Relaxed structures from a DFT study of interstitial C near the interface of SiO2 on 4H-SiC(11-20)

They can include metastable forms and reference structures, such as a clean host or a free molecule. Learned potentials proposed many of the starting structures, and made any amorphous part.

A periodic cell (C81H4O57Si106, charge -2), relaxed in r2SCAN:
248
Lattice="10.6618 0 0 0 10.0772 0 0.455 0.5969 26.1351" pbc="T T T"
C 8.117 2.104 0.517
Si 2.852 0.161 0.644
C 2.842 2.081 0.592
C 6.434 9.523 0.609
Si 8.148 0.196 0.708
Si 4.585 5.179 0.735
C 4.564 7.058 0.671
C 10.046 7.201 0.749
Si 6.347 7.628 0.68
C 1.131 9.56 0.717
Si 1.04 2.651 0.791
Si 6.345 2.714 0.779
C 0.953 4.54 0.787
C 6.35 4.586 0.825
Si 9.931 5.337 0.808
Si 1.166 7.694 0.869
Si 9.042 2.718 2.143
Si 5.472 0.138 2.165
Si 0.178 0.165 2.215
Si 3.712 2.671 2.199
C 3.695 4.555 2.249
C 7.278 7.104 2.224
Si 9.051 7.767 2.245
C 3.706 9.62 2.212
C 9.051 9.655 2.219
C 0.143 2.049 2.268
C 5.48 2.034 2.264
C 9.04 4.607 2.278
Si 1.922 5.178 2.293
Si 7.264 5.221 2.318
Si 3.736 7.724 2.259
C 1.98 7.058 2.359
C 2.815 2.058 3.75
C 8.156 2.081 3.722
C 6.38 9.615 3.726
Si 2.822 0.167 3.751
Si 8.15 0.189 3.763
Si 1.033 2.678 3.801
Si 6.373 2.68 3.789
C 1.032 4.563 3.82
C 6.366 4.572 3.817
Si 4.593 5.201 3.792
Si 9.923 5.211 3.814
C 4.613 7.098 3.785
C 9.92 7.112 3.787
Si 1.04 7.727 3.834
Si 6.383 7.737 3.762
C 1.046 9.61 3.766
Si 0.151 0.157 5.311
Si 5.489 0.17 5.291
C 0.15 2.054 5.33
C 5.486 2.06 5.319
Si 3.708 2.682 5.299
Si 9.037 2.691 5.297
C 3.705 4.57 5.322
C 9.032 4.579 5.337
Si 1.931 5.205 5.345
Si 7.255 5.21 5.342
C 1.93 7.096 5.349
C 7.256 7.107 5.314
Si 3.705 7.725 5.318
Si 9.033 7.738 5.322
C 3.707 9.614 5.3
C 9.031 9.623 5.302
Si 2.817 0.165 6.846
Si 8.141 0.168 6.838
C 2.816 2.06 6.839
C 8.144 2.063 6.841
C 4.59 7.1 6.848
C 6.366 9.616 6.836
Si 1.037 2.685 6.866
Si 6.367 2.684 6.859
C 1.041 4.574 6.874
C 6.366 4.574 6.873
Si 4.591 5.208 6.859
Si 9.926 5.208 6.866
C 9.917 7.104 6.86
Si 1.033 7.731 6.865
Si 6.366 7.732 6.851
C 1.035 9.615 6.856
C 5.476 2.058 8.399
C 10.806 2.065 8.409
Si 3.698 2.684 8.382
Si 9.031 2.689 8.384
C 3.703 4.573 8.397
C 9.037 4.577 8.396
Si 1.928 5.208 8.406
Si 7.261 5.21 8.403
C 1.921 7.103 8.403
C 7.254 7.103 8.386
Si 3.701 7.73 8.382
Si 9.028 7.731 8.391
C 3.698 9.613 8.386
C 9.027 9.619 8.389
Si 5.473 10.238 8.379
Si 0.145 10.251 8.398
C 2.802 2.054 9.912
C 8.136 2.065 9.928
Si 6.358 2.687 9.939
C 6.377 4.575 9.94
Si 4.598 5.202 9.929
Si 9.925 5.212 9.925
C 4.594 7.095 9.908
C 9.927 7.105 9.927
Si 1.04 7.732 9.935
Si 6.368 7.731 9.912
C 1.026 9.62 9.938
C 6.355 9.619 9.929
Si 2.804 10.236 9.92
Si 8.137 10.247 9.924
Si 1.029 2.688 9.951
C 1.039 4.575 9.95
Si 3.682 2.68 11.437
C 7.282 7.104 11.445
Si 3.706 7.716 11.428
C 5.457 2.067 11.489
C 10.786 2.078 11.518
Si 9.016 2.691 11.465
C 3.706 4.562 11.467
C 9.046 4.579 11.465
Si 1.94 5.212 11.483
Si 7.268 5.21 11.464
C 1.931 7.103 11.468
Si 9.052 7.74 11.462
C 3.686 9.604 11.471
C 9.016 9.623 11.465
Si 5.451 10.254 11.469
Si 10.79 10.257 11.472
C 2.746 2.036 12.923
C 4.655 7.039 12.905
C 8.091 2.045 12.999
Si 6.337 2.687 13.043
C 6.385 4.57 13.028
Si 4.604 5.163 13.004
Si 9.959 5.23 12.974
C 9.955 7.113 13.012
Si 1.075 7.747 13.01
Si 6.395 7.742 12.951
C 1.007 9.621 13.018
C 6.319 9.628 13.003
Si 2.778 10.235 13.001
Si 8.094 10.221 12.995
Si 1.027 2.727 13.065
C 1.091 4.623 13.06
Si 3.575 2.597 14.443
Si 8.98 2.733 14.436
Si 3.859 7.685 14.396
C 9.043 4.613 14.488
Si 7.29 5.299 14.501
C 2.077 7.21 14.538
C 7.266 7.158 14.506
Si 9.024 7.704 14.53
C 3.726 9.527 14.496
C 8.997 9.559 14.485
Si 10.706 10.218 14.513
C 5.361 2.038 14.571
C 10.724 2.036 14.59
C 3.732 4.501 14.595
Si 1.999 5.328 14.599
Si 5.454 10.225 14.579
H 8.51 9.939 15.391
H 2.88 2.095 15.644
O 4.758 7.256 15.737
O 0.969 5.059 15.837
O 3.077 9.465 15.841
O 6.197 9.464 15.848
O 5.474 2.695 15.897
O 6.44 5.008 15.873
Si 10.022 5.313 15.918
O 9.702 6.923 15.866
O 0.573 9.48 15.877
O 8.45 2.343 15.963
O 0.342 2.426 16.006
Si 4.99 4.286 15.988
Si 6.292 7.818 15.96
Si 1.788 8.411 15.959
Si 9.682 2.801 16.938
O 9.611 4.42 17.23
O 1.642 7.61 17.35
O 4.342 4.628 17.421
O 6.928 7.478 17.423
O 9.66 2.042 18.333
Si 1.695 7.823 18.941
Si 7.133 8.12 18.901
Si 4.525 4.314 18.983
O 8.569 8.884 18.979
O 5.83 9.057 19.136
O 3.263 8.092 19.233
O 3.936 2.87 19.318
O 6.093 4.319 19.347
O 0.589 8.943 19.34
O 3.74 10.48 19.63
O 1.367 6.502 19.825
Si 9.294 2.113 19.9
O 3.741 5.394 19.872
Si 4.39 9.05 19.864
Si 9.797 9.215 20.006
O 7.74 2.446 20.134
O 7.148 7.059 20.11
O 1.68 1.988 20.246
Si 3.275 1.771 20.268
O 9.655 0.667 20.48
Si 6.846 3.684 20.634
O 10.145 3.234 20.686
Si 2.448 5.742 20.773
Si 0.963 3.009 21.281
O 1.746 4.418 21.343
O 7.706 4.858 21.315
O 9.691 8.375 21.372
O 4.588 8.658 21.418
Si 7.103 6.332 21.553
O 5.775 3.233 21.727
O 3.688 1.797 21.825
O 2.969 6.651 22.014
O 5.579 6.321 22.107
Si 4.378 7.376 22.388
Si 4.988 2.204 22.678
O 7.995 7.02 22.696
O 0.976 2.36 22.751
Si 8.928 8.327 22.793
O 5.91 0.929 22.968
O 8.004 9.607 23.091
Si 7.21 0.682 23.909
O 8.091 2.048 23.901
O 4.427 7.88 23.913
O 4.568 2.912 24.047
O 10.047 3.785 24.037
O 10.018 8.123 23.96
Si 0.863 3.127 24.169
O 2.247 3.992 24.333
O 7.604 4.572 24.434
O 1.608 10.491 24.435
Si 8.658 3.313 24.751
Si 3.655 3.656 25.14
Si 4.002 8.34 25.402
Si 10.252 8.871 25.372
C 1.079 9.989 25.43
O 6.521 10.485 25.363
O 4.328 5.093 25.538
Si 7.777 5.789 25.526
O 7.459 7.412 25.476
O 3.987 9.967 25.545
O 9.171 10.096 25.506
O 0.713 2.528 25.671
H 6.03 2.887 25.745
O 9.387 5.632 25.701
O 2.489 7.762 25.689
H 1.927 5.535 26.048

A periodic cell (C81H4O57Si106, charge -2), relaxed in r2SCAN:
248
Lattice="10.6618 0 0 0 10.0772 0 0.455 0.5969 26.1351" pbc="T T T"
C 8.074 2.061 0.545
C 2.829 2.054 0.639
C 4.552 7.04 0.647
C 6.391 9.466 0.637
Si 2.815 0.154 0.667
Si 8.098 0.171 0.704
Si 4.556 5.142 0.692
C 10.036 7.209 0.718
Si 6.351 7.573 0.668
C 1.095 9.586 0.742
Si 1.021 2.68 0.838
Si 6.322 2.682 0.787
C 0.973 4.561 0.806
C 6.34 4.556 0.799
Si 9.947 5.332 0.774
Si 1.153 7.719 0.844
Si 9.03 2.704 2.139
Si 5.449 0.128 2.179
Si 0.15 0.192 2.234
Si 3.697 2.657 2.213
C 3.694 4.547 2.248
C 7.276 7.08 2.227
Si 3.722 7.705 2.247
Si 9.053 7.759 2.223
C 3.688 9.602 2.223
C 9.028 9.647 2.217
C 5.458 2.02 2.286
C 0.132 2.071 2.339
C 9.035 4.603 2.257
Si 1.926 5.19 2.293
Si 7.255 5.198 2.299
C 1.971 7.067 2.345
C 8.139 2.078 3.733
C 6.371 9.602 3.733
Si 2.804 0.159 3.764
Si 8.141 0.186 3.755
C 2.799 2.055 3.772
Si 1.02 2.687 3.836
Si 6.359 2.669 3.795
C 1.03 4.572 3.827
C 6.36 4.56 3.814
Si 4.59 5.191 3.782
Si 9.917 5.207 3.799
C 4.615 7.089 3.775
C 9.921 7.109 3.778
Si 1.04 7.728 3.82
Si 6.385 7.719 3.762
C 1.029 9.612 3.782
Si 0.142 0.168 5.32
Si 5.475 0.162 5.296
C 5.472 2.055 5.331
Si 3.695 2.68 5.309
Si 9.024 2.688 5.301
C 3.699 4.571 5.323
C 9.028 4.577 5.332
Si 1.925 5.208 5.345
Si 7.252 5.203 5.335
C 1.931 7.1 5.346
C 7.26 7.098 5.311
Si 3.707 7.722 5.309
Si 9.032 7.733 5.315
C 3.699 9.609 5.304
C 9.024 9.622 5.301
C 0.135 2.06 5.361
Si 2.812 0.167 6.846
Si 8.137 0.165 6.841
C 8.132 2.063 6.848
C 4.595 7.1 6.845
Si 6.373 7.729 6.845
C 6.362 9.614 6.837
C 2.803 2.062 6.851
Si 1.026 2.688 6.882
Si 6.356 2.684 6.864
C 1.037 4.577 6.879
C 6.363 4.574 6.871
Si 4.589 5.206 6.857
Si 9.922 5.21 6.86
C 9.924 7.105 6.853
Si 1.039 7.73 6.866
C 1.031 9.617 6.861
C 5.466 2.064 8.405
C 10.796 2.069 8.422
Si 3.69 2.687 8.387
Si 9.022 2.692 8.39
C 3.7 4.576 8.398
C 9.033 4.58 8.394
Si 1.927 5.212 8.407
Si 7.259 5.213 8.399
C 1.928 7.105 8.4
C 7.259 7.105 8.383
Si 3.703 7.731 8.381
Si 9.031 7.735 8.384
C 3.697 9.616 8.383
C 9.024 9.621 8.385
Si 5.468 10.247 8.377
Si 10.798 10.254 8.402
C 2.793 2.059 9.917
C 8.126 2.07 9.931
Si 6.352 2.692 9.943
C 6.375 4.58 9.938
Si 4.597 5.209 9.928
Si 9.925 5.216 9.923
C 4.603 7.1 9.903
C 9.933 7.11 9.923
Si 1.048 7.737 9.932
Si 6.376 7.734 9.912
C 1.025 9.625 9.936
C 6.355 9.623 9.924
Si 2.802 10.236 9.92
Si 8.137 10.251 9.92
Si 1.021 2.694 9.958
C 1.039 4.581 9.951
Si 3.678 2.687 11.44
C 7.288 7.11 11.443
Si 3.71 7.724 11.422
C 5.451 2.076 11.49
C 10.78 2.088 11.52
Si 9.01 2.698 11.464
C 3.707 4.57 11.466
C 9.044 4.586 11.461
Si 1.941 5.219 11.481
Si 7.268 5.217 11.463
C 1.937 7.109 11.465
Si 9.055 7.747 11.46
C 3.687 9.61 11.465
C 9.017 9.629 11.458
Si 5.449 10.261 11.466
Si 10.788 10.267 11.468
C 2.743 2.045 12.924
C 4.66 7.048 12.901
C 8.086 2.053 12.996
Si 6.333 2.696 13.043
C 6.387 4.58 13.025
Si 4.606 5.171 13.005
Si 9.959 5.241 12.972
C 9.961 7.123 13.008
Si 1.081 7.755 13.009
Si 6.401 7.75 12.952
C 1.009 9.63 13.008
C 6.32 9.636 12.993
Si 2.78 10.244 12.994
Si 8.094 10.227 12.989
Si 1.026 2.736 13.061
C 1.092 4.633 13.057
Si 3.574 2.607 14.444
Si 8.978 2.742 14.432
Si 3.864 7.695 14.393
C 9.043 4.622 14.483
Si 7.291 5.31 14.501
C 2.082 7.222 14.535
C 7.268 7.169 14.51
Si 9.026 7.713 14.529
C 3.73 9.536 14.487
C 8.999 9.569 14.476
Si 10.706 10.23 14.502
C 5.359 2.05 14.568
C 10.724 2.048 14.575
C 3.731 4.512 14.596
Si 2 5.34 14.601
Si 5.454 10.237 14.572
H 8.514 9.952 15.381
H 2.877 2.1 15.641
O 4.76 7.272 15.734
O 0.969 5.073 15.835
O 3.078 9.483 15.825
O 6.203 9.481 15.836
O 5.472 2.706 15.892
O 6.441 5.017 15.869
Si 10.021 5.321 15.919
O 9.703 6.931 15.862
O 0.576 9.495 15.863
O 8.456 2.347 15.955
O 0.35 2.444 15.98
Si 4.99 4.298 15.996
Si 6.293 7.836 15.969
Si 1.791 8.428 15.956
Si 9.695 2.803 16.928
O 9.61 4.422 17.222
O 1.642 7.638 17.347
O 4.352 4.641 17.431
O 6.91 7.515 17.441
O 9.699 2.02 18.303
Si 1.694 7.839 18.943
Si 7.108 8.179 18.917
Si 4.535 4.275 18.987
O 8.549 8.936 18.974
O 5.796 9.122 19.127
O 4.175 2.735 19.226
O 3.281 8.046 19.225
O 0.583 8.961 19.336
O 6.08 4.423 19.408
O 3.563 10.433 19.689
O 1.344 6.524 19.816
Si 9.311 2.145 19.866
O 3.613 5.216 19.895
Si 4.354 9.065 19.866
O 7.75 2.492 20.027
Si 9.789 9.252 20
O 1.764 2.296 20.086
O 7.132 7.125 20.133
Si 3.293 1.829 20.216
O 9.667 0.705 20.471
O 10.135 3.287 20.628
Si 6.871 3.698 20.628
Si 2.386 5.75 20.8
Si 0.951 3.096 21.261
O 7.73 4.877 21.299
O 9.655 8.412 21.361
O 4.612 8.667 21.407
O 1.591 4.558 21.488
Si 7.116 6.341 21.551
O 3.693 1.897 21.774
O 5.889 3.154 21.759
O 2.986 6.689 21.979
O 5.592 6.325 22.113
Si 4.393 7.388 22.373
O 1.027 2.244 22.579
Si 4.993 2.183 22.675
O 8.03 6.987 22.704
Si 8.908 8.332 22.79
O 5.759 0.805 22.988
O 7.903 9.549 23.093
Si 7.059 0.572 23.934
O 4.421 7.894 23.902
O 10.028 8.188 23.937
O 7.838 1.972 23.98
O 10.035 3.273 23.985
O 4.636 2.895 24.063
Si 0.873 2.523 24.222
O 2.195 3.599 24.372
O 7.665 4.5 24.42
O 1.26 0.846 24.459
Si 8.632 3.162 24.744
Si 3.621 3.546 25.138
Si 3.978 8.351 25.385
Si 10.239 8.934 25.354
O 6.395 10.328 25.398
O 4.25 5.027 25.535
Si 7.822 5.72 25.501
O 7.488 7.351 25.486
O 3.88 9.98 25.522
O 9.039 10.048 25.486
C 0.944 10.127 25.505
O 9.441 5.566 25.654
O 2.474 7.764 25.678
H 5.998 2.825 25.773
O 0.542 2.594 25.888
H 1.949 5.509 26.047

A periodic cell (C81H4O57Si106, charge -2), relaxed in r2SCAN:
248
Lattice="10.6618 0 0 0 10.0772 0 0.455 0.5969 26.1351" pbc="T T T"
C 8.131 2.109 0.52
Si 2.747 0.143 0.645
C 2.827 2.087 0.593
C 6.516 9.511 0.588
Si 8.242 0.185 0.681
Si 4.585 5.199 0.732
C 4.565 7.084 0.665
C 10.041 7.206 0.75
Si 6.36 7.621 0.663
Si 1.024 2.63 0.776
Si 6.355 2.712 0.777
C 0.936 4.527 0.787
C 6.344 4.584 0.833
Si 9.932 5.371 0.811
Si 1.119 7.798 0.823
C 1.089 9.59 0.837
Si 9.04 2.726 2.143
Si 5.493 0.138 2.151
Si 0.187 0.157 2.234
Si 3.707 2.671 2.181
C 3.69 4.561 2.247
C 7.278 7.107 2.229
Si 3.715 7.728 2.244
Si 9.068 7.771 2.213
C 3.729 9.623 2.199
C 5.48 2.034 2.263
C 0.133 2.057 2.276
C 9.034 4.611 2.293
Si 1.913 5.201 2.274
Si 7.263 5.223 2.316
C 1.971 7.071 2.334
C 9.05 9.658 2.254
Si 2.818 0.161 3.738
C 2.809 2.061 3.745
C 8.147 2.085 3.732
C 6.384 9.618 3.738
Si 8.155 0.188 3.762
Si 1.026 2.687 3.79
Si 6.367 2.681 3.783
C 1.03 4.573 3.822
C 6.356 4.573 3.825
Si 4.584 5.207 3.781
Si 9.922 5.224 3.809
C 4.617 7.104 3.781
C 9.926 7.122 3.794
Si 1.048 7.736 3.811
Si 6.388 7.736 3.759
C 1.042 9.619 3.823
Si 0.152 0.165 5.327
Si 5.482 0.167 5.282
C 0.142 2.064 5.338
C 5.476 2.061 5.323
Si 3.696 2.684 5.288
Si 9.031 2.695 5.292
C 3.698 4.574 5.326
C 9.029 4.584 5.344
Si 1.924 5.212 5.334
Si 7.254 5.213 5.336
C 7.264 7.108 5.318
Si 3.708 7.73 5.305
Si 9.041 7.743 5.314
C 3.706 9.618 5.305
C 9.03 9.63 5.321
C 1.934 7.102 5.353
Si 2.811 0.168 6.84
Si 8.141 0.174 6.842
C 2.807 2.065 6.842
C 8.137 2.07 6.848
Si 6.37 7.732 6.843
C 6.364 9.62 6.843
Si 1.028 2.691 6.863
Si 6.36 2.688 6.854
C 1.034 4.58 6.881
C 6.362 4.578 6.876
Si 4.588 5.21 6.853
Si 9.92 5.216 6.864
C 4.594 7.104 6.851
C 9.923 7.11 6.869
Si 1.038 7.734 6.864
C 1.034 9.621 6.881
C 5.468 2.066 8.403
C 10.797 2.071 8.417
Si 3.689 2.687 8.376
Si 9.022 2.693 8.387
C 3.698 4.577 8.4
C 9.03 4.582 8.405
Si 1.923 5.213 8.405
Si 7.254 5.213 8.398
C 1.926 7.108 8.411
C 7.258 7.107 8.39
Si 3.703 7.73 8.377
Si 9.033 7.735 8.391
C 3.695 9.617 8.39
C 9.024 9.623 8.397
Si 5.47 10.245 8.378
Si 10.802 10.254 8.402
C 2.795 2.061 9.914
C 8.127 2.069 9.936
Si 6.351 2.69 9.94
C 6.367 4.579 9.945
Si 4.591 5.208 9.928
Si 9.922 5.214 9.928
C 4.596 7.101 9.912
C 9.928 7.109 9.935
Si 1.039 7.736 9.937
Si 6.372 7.733 9.914
C 6.353 9.622 9.93
Si 2.798 10.243 9.92
Si 8.132 10.249 9.925
Si 1.02 2.693 9.954
C 1.036 4.581 9.955
C 1.02 9.626 9.951
Si 3.673 2.683 11.44
Si 3.707 7.718 11.432
C 5.449 2.071 11.492
C 10.778 2.084 11.525
Si 9.007 2.695 11.469
C 3.7 4.566 11.471
C 9.039 4.583 11.469
Si 1.933 5.215 11.485
Si 7.261 5.212 11.469
C 1.932 7.108 11.475
C 7.283 7.108 11.451
Si 9.054 7.742 11.466
C 3.682 9.608 11.47
C 9.011 9.627 11.471
Si 5.447 10.256 11.462
Si 10.786 10.261 11.482
C 2.738 2.04 12.925
C 4.651 7.042 12.91
C 8.086 2.051 13.008
Si 6.332 2.692 13.045
C 6.38 4.575 13.031
Si 4.598 5.165 13.01
Si 9.951 5.235 12.98
C 9.955 7.118 13.019
Si 1.074 7.749 13.02
Si 6.388 7.744 12.956
C 1.001 9.624 13.025
C 6.309 9.634 12.999
Si 2.768 10.237 12.999
Si 8.088 10.229 12.998
Si 1.02 2.73 13.071
C 1.083 4.627 13.063
Si 3.568 2.6 14.446
Si 3.854 7.687 14.403
Si 8.974 2.735 14.452
C 9.035 4.615 14.493
Si 7.283 5.304 14.507
C 2.073 7.213 14.548
C 7.261 7.163 14.507
Si 9.02 7.705 14.539
C 3.719 9.529 14.492
C 8.989 9.561 14.485
Si 10.698 10.223 14.52
C 5.355 2.044 14.573
C 10.718 2.041 14.599
C 3.724 4.504 14.598
Si 1.991 5.332 14.609
Si 5.447 10.228 14.582
H 8.5 9.939 15.391
H 2.871 2.092 15.643
O 4.754 7.267 15.741
O 0.959 5.058 15.841
O 3.064 9.481 15.827
O 6.196 9.473 15.842
O 5.468 2.698 15.892
O 6.43 5.011 15.873
Si 10.012 5.312 15.93
O 9.696 6.923 15.87
O 0.563 9.482 15.879
O 8.446 2.341 15.975
O 0.334 2.427 16.014
Si 4.981 4.29 15.999
Si 6.291 7.826 15.967
Si 1.782 8.417 15.972
Si 9.677 2.796 16.962
O 9.601 4.419 17.235
O 4.327 4.622 17.425
O 6.937 7.487 17.414
O 1.634 7.624 17.36
O 9.662 2.043 18.355
Si 7.11 8.102 18.915
Si 4.504 4.297 18.993
Si 1.676 7.811 18.962
O 8.551 8.843 19.03
O 5.808 9.045 19.122
O 3.242 8.088 19.247
O 3.883 2.863 19.306
O 6.076 4.27 19.334
O 0.559 8.909 19.372
O 3.745 10.473 19.631
O 1.355 6.466 19.806
Si 9.289 2.088 19.929
O 3.736 5.39 19.874
Si 4.379 9.037 19.878
O 7.735 2.43 20.14
O 7.069 7.004 20.079
Si 9.777 9.174 20.069
Si 3.258 1.754 20.276
O 1.659 1.947 20.263
O 9.637 0.638 20.496
Si 6.834 3.665 20.636
O 10.138 3.2 20.727
Si 2.436 5.729 20.776
Si 0.966 2.98 21.302
O 1.746 4.392 21.328
O 7.678 4.853 21.308
O 9.677 8.344 21.437
O 4.592 8.639 21.423
Si 7.03 6.312 21.543
O 5.757 3.222 21.723
O 3.678 1.797 21.826
O 2.927 6.657 22.009
O 5.503 6.268 22.08
Si 4.344 7.363 22.401
Si 4.972 2.207 22.689
O 7.873 7.052 22.671
O 1.021 2.359 22.784
Si 8.876 8.299 22.856
O 5.894 0.937 22.986
O 8.004 9.63 23.102
O 2.004 9.528 23.39
C 0.94 9.732 23.846
Si 7.208 0.698 23.908
O 8.081 2.066 23.908
O 4.448 7.854 23.924
O 4.538 2.922 24.048
O 10.045 3.806 24.027
O 9.813 7.962 24.095
Si 0.865 3.177 24.168
O 2.244 4.05 24.332
O 7.596 4.574 24.436
Si 8.663 3.325 24.759
Si 3.64 3.677 25.15
Si 10.486 8.954 25.252
Si 3.971 8.365 25.388
O 6.547 10.466 25.366
O 4.335 5.101 25.542
Si 7.776 5.786 25.531
O 7.422 7.389 25.466
O 3.92 9.997 25.521
O 9.414 10.187 25.518
O 0.765 2.478 25.618
O 9.373 5.593 25.734
O 2.489 7.769 25.704
H 6.033 2.874 25.75
H 1.906 5.541 26.054

A periodic cell (C81H4O57Si106), relaxed in r2SCAN:
248
Lattice="10.6618 0 0 0 10.0772 0 0.455 0.5969 26.1351" pbc="T T T"
Si 2.817 0.197 0.527
C 8.12 2.111 0.51
C 2.826 2.107 0.589
C 6.484 9.512 0.6
Si 8.184 0.207 0.704
Si 4.593 5.175 0.732
C 4.581 7.048 0.673
C 10.06 7.227 0.694
Si 6.362 7.62 0.663
Si 1.029 2.667 0.788
Si 6.348 2.717 0.766
C 0.952 4.555 0.787
C 6.356 4.588 0.82
Si 9.934 5.35 0.782
C 1.1 9.567 0.841
Si 1.156 7.706 0.891
Si 9.034 2.735 2.135
Si 5.481 0.151 2.155
Si 3.708 2.677 2.19
C 3.697 4.562 2.249
C 7.291 7.115 2.22
Si 3.741 7.741 2.242
Si 9.063 7.789 2.218
C 3.718 9.636 2.17
C 9.054 9.673 2.239
Si 0.168 0.195 2.274
C 5.477 2.043 2.255
C 0.138 2.072 2.277
C 9.045 4.629 2.27
Si 1.929 5.191 2.291
Si 7.266 5.229 2.309
C 1.989 7.074 2.363
Si 2.836 0.174 3.731
C 2.811 2.068 3.743
C 8.149 2.098 3.72
C 6.386 9.625 3.726
Si 8.151 0.204 3.762
Si 1.034 2.697 3.805
Si 6.365 2.69 3.78
C 1.036 4.581 3.82
C 6.365 4.581 3.814
Si 4.593 5.212 3.785
Si 9.928 5.225 3.807
C 4.625 7.111 3.772
C 9.933 7.128 3.77
Si 1.053 7.739 3.832
Si 6.396 7.743 3.764
C 1.054 9.625 3.794
Si 0.156 0.181 5.325
Si 5.485 0.175 5.283
C 0.144 2.073 5.332
C 5.48 2.069 5.315
Si 3.701 2.692 5.294
Si 9.032 2.705 5.293
C 3.703 4.583 5.32
C 9.034 4.592 5.331
Si 1.93 5.216 5.344
Si 7.257 5.218 5.337
C 7.269 7.114 5.309
Si 3.718 7.736 5.308
Si 9.04 7.746 5.311
C 3.71 9.623 5.29
C 9.036 9.636 5.305
C 1.939 7.11 5.351
Si 2.816 0.177 6.836
Si 8.144 0.182 6.843
C 2.81 2.071 6.835
C 8.14 2.076 6.838
C 4.599 7.11 6.844
Si 6.374 7.737 6.844
C 6.368 9.625 6.833
Si 1.032 2.697 6.869
Si 6.363 2.695 6.856
C 1.037 4.585 6.875
C 6.367 4.585 6.868
Si 4.593 5.215 6.857
Si 9.924 5.22 6.864
C 9.928 7.116 6.852
Si 1.044 7.738 6.873
C 1.038 9.626 6.862
C 5.471 2.072 8.395
C 10.8 2.075 8.41
Si 3.693 2.693 8.378
Si 9.024 2.699 8.388
C 3.701 4.582 8.393
C 9.033 4.587 8.395
Si 1.927 5.216 8.409
Si 7.257 5.217 8.399
C 1.931 7.112 8.404
C 7.262 7.112 8.382
Si 3.707 7.733 8.378
Si 9.036 7.739 8.389
C 3.698 9.621 8.379
C 9.027 9.627 8.385
Si 5.473 10.254 8.378
Si 10.804 10.258 8.398
C 2.797 2.066 9.907
C 8.129 2.073 9.928
Si 6.353 2.695 9.941
C 1.037 4.585 9.948
C 6.368 4.583 9.938
Si 4.592 5.211 9.931
Si 9.924 5.217 9.928
C 4.599 7.105 9.903
C 9.93 7.112 9.925
Si 1.04 7.738 9.937
Si 6.374 7.735 9.916
C 1.022 9.629 9.939
C 6.355 9.625 9.921
Si 2.8 10.25 9.919
Si 8.132 10.255 9.922
Si 1.022 2.697 9.956
Si 3.674 2.686 11.44
C 7.285 7.111 11.445
Si 3.709 7.72 11.431
C 5.451 2.073 11.485
C 10.779 2.087 11.518
Si 9.009 2.698 11.469
C 3.701 4.569 11.466
C 9.04 4.586 11.462
Si 1.934 5.217 11.485
Si 7.262 5.214 11.471
C 1.933 7.111 11.466
Si 9.055 7.742 11.464
C 3.684 9.61 11.459
C 9.012 9.629 11.46
Si 5.449 10.258 11.459
Si 10.788 10.265 11.481
C 2.739 2.041 12.919
C 4.651 7.042 12.902
C 8.089 2.054 13.002
Si 6.335 2.694 13.044
C 6.381 4.576 13.026
Si 4.599 5.164 13.011
Si 9.95 5.236 12.98
C 9.954 7.119 13.011
Si 1.073 7.749 13.017
Si 6.386 7.744 12.955
C 1 9.626 13.018
C 6.308 9.635 12.992
Si 2.766 10.239 12.994
Si 8.087 10.233 12.994
Si 1.021 2.731 13.071
C 1.082 4.628 13.057
Si 3.568 2.598 14.444
Si 3.85 7.686 14.395
Si 8.975 2.736 14.454
C 9.034 4.615 14.49
Si 7.282 5.303 14.509
C 2.071 7.211 14.536
C 7.259 7.163 14.503
Si 9.019 7.707 14.537
C 3.719 9.527 14.484
C 8.988 9.562 14.476
Si 10.698 10.223 14.521
C 5.356 2.044 14.571
C 10.721 2.042 14.598
C 3.723 4.503 14.594
Si 1.99 5.33 14.607
Si 5.447 10.227 14.583
H 8.495 9.941 15.38
H 2.869 2.084 15.637
O 4.745 7.261 15.731
O 0.959 5.059 15.836
O 3.059 9.481 15.813
O 6.193 9.466 15.839
O 5.467 2.696 15.887
O 6.424 5.012 15.871
Si 10.013 5.315 15.928
O 9.695 6.926 15.865
O 0.559 9.472 15.875
O 8.449 2.341 15.975
O 0.337 2.43 16.01
Si 4.976 4.287 15.999
Si 6.28 7.818 15.961
Si 1.781 8.411 15.964
Si 9.681 2.802 16.959
O 9.6 4.423 17.233
O 1.645 7.601 17.345
O 4.314 4.601 17.428
O 6.901 7.467 17.416
O 9.674 2.056 18.358
Si 1.676 7.752 18.948
Si 7.089 8.098 18.901
Si 4.488 4.237 18.985
O 8.534 8.839 18.977
O 5.785 9.037 19.135
O 3.936 2.764 19.27
O 6.058 4.268 19.343
O 3.249 7.985 19.258
O 0.564 8.864 19.354
O 3.632 10.386 19.645
O 1.328 6.413 19.801
Si 9.278 2.067 19.922
O 3.676 5.263 19.907
Si 4.348 8.986 19.873
Si 9.768 9.155 20
O 7.72 2.401 20.131
O 7.077 7.022 20.094
Si 3.243 1.713 20.254
O 1.653 1.968 20.269
O 9.638 0.608 20.468
Si 6.829 3.644 20.623
O 10.104 3.151 20.784
Si 2.388 5.671 20.788
Si 0.937 2.945 21.338
O 7.68 4.831 21.298
O 1.672 4.379 21.422
O 9.633 8.321 21.371
O 4.567 8.608 21.431
Si 7.029 6.286 21.529
O 5.766 3.204 21.732
O 3.674 1.761 21.809
O 2.908 6.617 22.005
O 5.505 6.235 22.08
Si 4.33 7.312 22.376
Si 4.96 2.188 22.668
O 7.869 7.015 22.687
O 1 2.276 22.822
Si 8.847 8.282 22.773
O 5.875 0.913 22.99
O 8.004 9.606 23.122
Si 7.191 0.687 23.896
O 8.084 2.043 23.894
O 4.397 7.802 23.913
O 4.522 2.898 24.037
O 10.033 3.799 24.007
O 9.906 8.016 23.962
Si 0.845 3.154 24.169
O 2.217 4.023 24.354
O 7.591 4.571 24.426
Si 8.648 3.315 24.726
O 0.968 9.747 24.712
Si 3.638 3.671 25.129
Si 10.267 8.853 25.272
Si 4.016 8.299 25.396
O 6.558 10.49 25.376
O 4.33 5.095 25.538
Si 7.777 5.787 25.51
O 7.468 7.411 25.47
O 4.046 9.921 25.537
O 9.327 10.141 25.545
C 1.603 10.516 25.556
O 0.665 2.541 25.675
H 6.025 2.887 25.737
O 9.386 5.623 25.691
O 2.485 7.791 25.722
H 1.933 5.543 26.049
